DFT results

Zn at the Σ17 (410)[001] symmetric tilt grain boundary in fcc Cu, substituting for Cu 2.7 Å from the boundary plane, one solute atom per 0.79 nm² | r²SCAN (remark: this method missed its lab check) | segregation energy relative to a substitutional site in bulk Cu (negative = favorable segregation): -0.02 eV